Simulation summary

- wurtzite aluminum nitride (space group #186), germanium replacing aluminum, total spin moment of 0 μB in the +1 charge state and 1 μB in the 0 charge state: HISS (remark: one charge is never the lowest (negative U); such values missed their lab check) vertical electron photoionization energy of the defect in charge state 0 2.41 eV, vertical optical emission energy, defect to valence band, charge 0 before capture 4.21 eV